Computed values

Crystal, Space group, Case, Functional, Remark, Result, lab value
gaseous Ta(O)H(OiPr)2, -, name: hydridodiisopropoxooxotantalum, ωB97M-V//ωB97X-D3(BJ), not checked against measurements; the ion is at best metastable; a dipole-bound anion wouldn't show in this basis, adiabatic electron affinity (AEA) -0.03 eV, -
diamond-cubic Ge, -, "point defect Cr_Ge, ground-state structure at each charge state q", DD-r2SCAN, -, "(1-/0) acceptor level above the valence band 0.42 eV; ∂(ε(0/-1) − E_VBM)/∂P 5 meV/GPa; d(E_C − E_T)/dp, 0/-1 level 43 meV/GPa", "Ge (Fd-3m): defect level above the valence band 0.12 eV (for Cr, 300 K, acceptor)"
electron ionization of gaseous Mo(CO)₅(PF₃) with neutral loss of Mo(CO)₄(PF₃) to leave CO⁺ and 2 free electrons, -, -, B2GP-PLYP-D3(BJ)//ωB97X-D3(BJ), not checked against measurements, thermochemical threshold E_th(0 K) 15.83 eV, -
amorphous In-Ga-Zn oxide (In:Ga:Zn = 4:2:3), -, "In atom (bonded to 6 O at 2.11 to 2.32 Å), defect-free, quenched sample 5", HSE06 on r2SCAN geometries, "such values missed their lab check, which had only other elements; a learned potential made the glass", C_Q(¹¹⁵In) -139 MHz, -
RuAl, Pm3̄m, off-center H_Ru, r2SCAN, -, "point-defect relaxation volume from a 216-site supercell calculation -0.5 Å3; shortest defect–Ru distance 1.64 Å; H defect-atom offset from the site center, Δr 1.30 Å; QTAIM charge of the H defect atom -0.46 e", -
"H_i defect in amorphous In-Ga oxide, cation ratio In:Ga = 3:1", -, mean over samples, DD-PBE0 + transition-state theory with r2SCAN prefactors, "a learned potential made the glass; the activation energy is too high, to judge by measurements", "log₁₀(D / cm² s⁻¹) at 100 °C for E_F = E_CBM, including trapping at q = -1 -18.1; log₁₀(D / cm² s⁻¹) at 200 °C for E_F = E_CBM, including trapping at q = -1 -14.6; log₁₀(D / cm² s⁻¹) at 300 °C for E_F = E_CBM, including trapping at q = -1 -12.4; log₁₀(D / cm² s⁻¹) at 400 °C for E_F = E_CBM, including trapping at q = -1 -10.8", -
one Cr atom on a free-standing octahedral (1T) PtS₂ monolayer missing one S atom from the upper face and a nearest S atom from the lower face, -, "adatom binding site, substrate supercell of 46 atoms", r2SCAN+rVV10, -, highest occupied level relative to vacuum on the atom side -5.68 eV; ε_LUMO relative to E_vac on the atom's side -5.27 eV, -
"hydrogenated amorphous silicon, with 10% H (modelled as H12Si108)", -, "reaction Si-Si + HF → Si-F + H-Si of one molecule with one Si-Si bond, at one 2.37 Å bond picked as typical, with the attacked Si bonded to 4 Si, and the leaving Si to 4 Si at angles of 90°, 96° and 116° to the bond", PBE0-D3(BJ) on r2SCAN+rVV10 geometries, the same calculation in r2SCAN+rVV10 missed its lab check on reaction energies; a learned potential made the glass; some cells of the glass have a lower form, "net reaction energy E_rxn (reference: molecule in vacuum and empty glass matrix, negative values favorable) -0.39 eV", -
gas-phase dissociative ionization e⁻ + Al(vinyl) → Al⁺ + C2H3 + 2 e⁻, -, -, B2GP-PLYP-D3(BJ)//ωB97X-D3(BJ), not checked against measurements, thermochemical threshold E_th(0 K) 9.29 eV, -
Sc-doped monoclinic ZrO₂ (P21/c) with Sc on 6.25% of cation sites and charge-compensating vacancies on 1.56% of O sites, -, "lattice-matched to the polar phase's (001) plane under +2% biaxial strain, own minimum-energy orientation, cation disorder from a single Zr₃₀Sc₂O₆₃ SQS", r2SCAN+rVV10, not checked against measurements, "ε_r^S (static, mean) 19.2; low-frequency clamped dielectric constant normal to the film, long and twofold axes in-plane 21.4; ε_∞ (mean) 4.81; smallest principal component of the clamped static dielectric tensor 16.5; second-largest principal static permittivity at constant strain 19.7; maximum principal value of the clamped static dielectric tensor (constant strain) 21.4", -
reaction V(O)H(g) → VH(g) + O(g), -, -, ωB97M-V//ωB97X-D3(BJ), "not checked against measurements; unsure, as CCSD(T) disagrees", energy required to break the bond at T = 0 K 6.17 eV, -
aqueous half-reaction [CoF(H2O)5]²⁺ + e⁻ ⇌ [CoF(H2O)5]⁺, -, -, r2SCAN-D4/SMD//B3LYP-D4 with no outer waters and a literature proton hydration energy, the same calculation in ωB97M-V/SMD missed its lab check; the method's mean absolute error on like measurements is 0.26 V, standard-state reduction potential referenced to SHE 1.52 V, -
porous low-k organosilicate glass (SiCOH) with two methyl groups per three Si atoms (simulated as Si₂₇C₁₈O₄₅H₅₄), -, "one NH3 molecule, in the limiting constriction of one cell, whose centre lies 2.65 Å from the nearest atom of the undistorted network, shortest contact 2.60 Å for N···H", transition-state theory on r2SCAN+rVV10, not checked against measurements; the glass is a bond-switching model; uncertain by an order of magnitude or more; a real film may be far more permeable, common logarithm of that cell's permeation coefficient in mol/(m s Pa) for a dilute gas at 25 °C -10.8; common logarithm of that cell's permeation coefficient in mol/(m s Pa) for a dilute gas at 200 °C -11.8; common logarithm of that cell's permeation coefficient in mol/(m s Pa) for a dilute gas at 400 °C -12.2, -
alpha-Al₂O₃, -, "point defect Ruᵢ, overall spin moment 1 μB when the defect charge is +1, 2 μB when it is 0", r2SCAN, "the spin is unsure; such barriers missed their lab check, and real ones can be far lower", Marcus activation energy for electron capture by the defect in charge state +1 0.01 eV; Marcus barrier for valence-band hole capture by the 0 charge state 2.26 eV, -
gaseous Co(NH2)(chd)⁻, -, "quartet, anion of: amido(1,3-cyclohexadiene)cobalt", ωB97X-D3(BJ), a ground state's spin is unsure, "stockholder (Hirshfeld) charge on Co 0.18 e; Hirshfeld charge on the NH2 ligand -0.39 e; Hirshfeld charge on the 1,3-cyclohexadiene ligand -0.80 e; Hirshfeld N_α − N_β for the Co atom 2.52; Hirshfeld-integrated spin density on the amide (NH2) ligand 0.12; Hirshfeld spin population on the 1,3-cyclohexadiene ligand 0.36", -
reaction 5 TaCl5(g) + 25/4 N2H4(g) → Ta5N6(s) + 13/4 N2(g) + 25 HCl(g), -, -, RPBE//rev-vdW-DF2, "this method missed its lab check, putting depositions too far uphill", "electronic energy of reaction 5.96 eV; reaction free energy ΔG(T = 200 °C, p_i = 1 bar for each gas) -7.14 eV; reaction free energy ΔG(T = 300 °C, p_i = 1 bar for each gas) -9.25 eV; reaction free energy ΔG(T = 400 °C, p_i = 1 bar for each gas) -11.39 eV", -